vacuum-separated ZrO2 (112) slab containing 8 cation planes and constructed from the tetragonal structure (space group P42/nmc), orientation given for a 3.6 × 3.6 × 5.2 Å bulk cell, each surface carrying 3 adsorbed NH3 per 37 Å²
functional: r2SCAN+rVV10
remark: not checked against measurements; the bare film is only metastable; it may have no barrier to the lower form; only metastable
energy change from the bare film (per NH3 taken up, negative if favorable): -1.146 eV

a free-standing (101) film of 8 cation layers cut from polar orthorhombic (Pca21) Hf0.5Zr0.5O2, polar axis c, Hf and Zr in alternate planes, with 2 × (OH⁻ added on the positive face and H⁺ added on the negative face) per 37 Å² cell
functional: PBEsol on r2SCAN+rVV10 geometries
remark: not checked against measurements; includes the effect of the field from its faces' net charge; the bare film is only metastable; it may have no barrier to the lower form; only metastable
energy change from the bare film (per pair of charges put on the faces, taking up H2O, negative if favorable): -1.756 eV

freestanding HfO2 membrane with (111) faces and 5 cation layers, derived from the polar oIII polymorph (Pca2_1), polar axis [001], O → N on the + face and O → F on the − face, 1 each per 45 Å²
functional: PBEsol on r2SCAN+rVV10 geometries
remark: not checked against measurements
energy change from the bare film (per pair of charges put on the faces, taking up HF and NH3 and giving off H2O, negative if favorable): -0.138 eV
vacuum level at the polarization's positive face minus that at its negative face: -0.29 eV